* Ti₂N₂O [#139]: DFT (PBEsol) (remark: doubtful: two programs disagree under PBEsol) mean phonon thermal conductivity κph at a temperature of 300 K 22.64 W/mK, basal-plane (⊥ c) lattice thermal conductivity at T = 300 K 23.17 W/mK, lattice thermal conductivity (κxx + κyy + κzz)/3 at 300 K with one isotope per element 22.80 W/mK
* BaSrF₂ [#166]: BLYP bulk elastic modulus 37 GPa
* CdZn₂S₂Se [#44]: r2SCAN+D4 average volume per atom 22.1 Å3/atom
* CaAu₂GeS₄ [#23], constrained to the CaAg₂GeS₄ lattice: hybrid DFT (HSE06) theoretical Eg 0.78 eV
* Nb₃WMo₄ [#123]: PET-MAD-S 1.6 (machine-learned potential) elastic stiffness constant C44 60.08 GPa, Voigt-Reuss-Hill Poisson ratio ν_VRH 0.304, vL (polycrystal) 5.018 km/s, transverse elastic wave velocity in the polycrystal 2.662 km/s, Debye characteristic temperature from elastic data 347.4 K
* InGa₃N₂As₂ [#160]: DFT (r2SCAN) density 5.832 g/cm3, average nearest-neighbor distance ⟨dNN⟩ 2.168 Å, length of lattice vector a 3.639 Å, c 37.38 Å, average N-site bond length (4 nearest neighbors) 2.135 Å
* ZrRuIr₆ [#123]: AM05 ΔEf -0.32 eV/atom
* SrZn2Cl4F2 [C2/m]: DFT (PBEsol) CBM effective mass 0.43 m_0